Computed values

Q: What does r2SCAN+SOC give for Pt2Te (0001) in P6_3/mmc (13.0 Å slab)?
A: The mean density of states in a window of roughly ±0.2 eV centred on EF is 0.391 states/eV per atom.

Task: estimate the DFT (PBEsol) result for Li2SrPH in Cmcm.
Answer: crystallographic density Dx 2.812 g cm⁻³, nearest-neighbor distance averaged over all atoms 2.194 Å, unit-cell parameter a 4.093 Å, unit-cell parameter b 10.86 Å and average distance d_avg from P to the 6 nearest atoms 2.508 Å

Task: estimate the HSE06 hybrid DFT result for Zn2SrF6 (010) in C2/m (4.0 Å slab).
Answer: electron affinity (EA) 2.5 eV

Task: estimate the HSE06 hybrid DFT result for a neutral V_In center in InPtCoHf in R3m (32-atom supercell).
Answer: mean density of states in a window of roughly ±0.4 eV centred on EF 0.298 states/eV per atom, spin polarisation near the Fermi level 2.45 %, total spin magnetic moment of the cell 1.105 Bohr magnetons and highest spin moment of any atom 1.903 Bohr magnetons